First-principles data

[r²SCAN] Sc3Pb in No. 221: formation energy = -0.4 eV/atom
[r²SCAN] Os2Al3 in I4/mmm, no spin: density ρ = 11.21 g cm⁻³, cohesive energy = 5.96 eV/atom, density of states at the Fermi level = 0.29 per eV per atom